With DFT-PBEsol, we obtain for AgCo₃NbNi [R3m] (P = 6 GPa) an electronic density of states near the Fermi level (within about 0.2 eV) of 1.061 states/eV per atom, a spin polarization near EF of -42.52 % and a largest on-site spin moment of 0.795 μB.
Calculations on Co₄IrTi [F4̄3m] (+2.4% uniaxial strain parallel to [001]) with DFT-r2SCAN (remark: doubtful) yield an electronic density of states near the Fermi level (within about 0.2 eV) of 0.745 states/eV per atom, a spin polarization near EF of -29.93 % and a largest on-site spin moment of 1.922 μB.
With BEEF-vdW, we obtain for CaScSeS [R3m] an electronic density of states near the Fermi level (within about 0.2 eV) of 0.509 states/eV per atom and a Fermi-surface average of vF of 4.180 10⁵ m/s.
With DFT (LDA), we obtain for Ba₃Ge₂Zn₄ [C2/m] an electronic density of states near the Fermi level (within about 0.2 eV) of 0.585 states/eV per atom.
Calculations on γ′-Co₃Ta (-3% uniaxial strain parallel to [111]) with LAK yield an electronic density of states near the Fermi level (within about 0.2 eV) of 0.589 states/eV per atom and a Fermi-surface average of vF of 3.146 10⁵ m/s.
With DFT-PBEsol, we obtain for CoPt₃ [P4/nmm] an electronic density of states near the Fermi level (within about 0.2 eV) of 1.419 states/eV per atom, a spin polarization near EF of -14.55 %, a Voigt–Reuss–Hill shear modulus of 81.51 GPa, a Young's modulus (Voigt–Reuss–Hill average) of 222.3 GPa, an elastic constant C11 of 445.9 GPa and an elastic constant C12 of 160.9 GPa.
With r2SCAN-L, we obtain for AgHfW [P4/nmm] (same cell size and shape as HfTaAg) an electronic density of states near the Fermi level (within about 0.2 eV) of 0.459 states/eV per atom.
With DFT-PBEsol, we obtain for Cr₅W₂ [I4/mmm] an electronic density of states near the Fermi level (within about 0.2 eV) of 0.726 states/eV per atom.
With DFT (LDA), we obtain for InGeP [P63mc] (-1.5% biaxial strain in the (11-20) plane) an electronic density of states near the Fermi level (within about 0.2 eV) of 0.409 states/eV per atom.
Calculations on C₅Si₂TiV₂ [P3m1] with rSCAN (remark: doubtful: the average over energy may be far from the value at the Fermi level itself, and can even change the other way) yield an electronic density of states near the Fermi level (within about 0.2 eV) of 0.405 states/eV per atom.
With DFT-r2SCAN, we obtain for CuMgSn₂ [Cmcm] an electronic density of states near the Fermi level (within about 0.2 eV) of 0.370 states/eV per atom.
With DFT-r2SCAN, we obtain for AuHf₃ [P4/mmm] an electronic density of states near the Fermi level (within about 0.2 eV) of 0.768 states/eV per atom and a Fermi-surface average of vF of 2.771 10⁵ m/s.
With DFT-PBEsol, we obtain for rock-salt AgF [Fm-3m] an electronic density of states near the Fermi level (within about 0.2 eV) of 0.642 states/eV per atom and a Fermi-surface average of vF of 1.850 10⁵ m/s.
Calculations on AgAlCuMn [F4̄3m] (biaxially strained by +2% in the (001) plane) with DFT (LDA) yield an electronic density of states near the Fermi level (within about 0.2 eV) of 0.348 states/eV per atom, a Fermi-surface average of vF of 7.408 10⁵ m/s, a spin polarization near EF of -5.62 %, a largest on-site spin moment of 3.327 μB, a MAE (positive for easy axis) of 0.003 meV atom⁻¹ and a uniaxial magnetocrystalline anisotropy constant Ku (positive for easy axis) of 0.031 MJ/m³.
With DFT-PBEsol, we obtain for BLa₂Pd₄Pt₂ [I4/mmm] (+2% biaxial strain in (001), no Poisson relaxation) an electronic density of states near the Fermi level (within about 0.2 eV) of 0.474 states/eV per atom, an elastic strain energy of 12.97 meV atom⁻¹ and an avg. in-plane stress (+ = tension) of 5.756 GPa.
With DFT-PBEsol, we obtain for CoIrNi₆ [P4/mmm] an electronic density of states near the Fermi level (within about 0.2 eV) of 1.701 states/eV per atom, a spin polarization near EF of -50.62 % and a largest on-site spin moment of 1.743 μB.